Q: What does PBEsol give for Ba2Mn3As2O2 (I-4m2) (remark: doubtful: the average over energy may be far from the value at the Fermi level itself, and can even change the other way)?
A: The spin polarisation of the electronic states near the Fermi level is -16.53 %.

Task: estimate the PBE result for substitutional Ru on the Cr site (RuCr) (site 2 of 4) in Cr4HfN6Ta (P3m1) (25% Ru) (remark: not the ground state).
Answer: spin polarisation of the electronic states near the Fermi level 15.16 % and largest on-site spin moment 1.893 μ_B